1. SnSb2Se2Te2 (R3m): rVV10 lattice parameter a 4.304 angstrom, cell length c 41.01 angstrom, ρ_calc 5.873 g cm⁻³, nearest-neighbor distance averaged over all atoms 2.966 angstrom
2. GaTi3 (Pmmn): DFT (r2SCAN) lattice parameter a 4.626 angstrom, cell parameter along the b axis 5.476 angstrom, cell length c 5.125 angstrom, ρ_calc 5.457 g cm⁻³, nearest-neighbor distance averaged over all atoms 2.723 angstrom
3. SnTi4GeAs2Te4 (I-42m), pressure: 1.5 GPa: r2SCAN+D3(BJ) lattice parameter a 5.433 angstrom, cell length c 16.08 angstrom, ρ_calc 7.297 g cm⁻³, nearest-neighbor distance averaged over all atoms 2.772 angstrom, minimum distance from Ti to its nearest neighbors 2.721 angstrom, longest Ti–neighbour distance in the first coordination sphere 3.026 angstrom
4. GeSi2 (I4_1/amd), +0.8% biaxial strain parallel to (001): DFT (r2SCAN) lattice parameter a 3.928 angstrom, cell length c 16.41 angstrom, ρ_calc 3.380 g cm⁻³, nearest-neighbor distance averaged over all atoms 2.381 angstrom, minimum distance from Si to its nearest neighbors 2.369 angstrom, longest Si–neighbour distance in the first coordination sphere 2.405 angstrom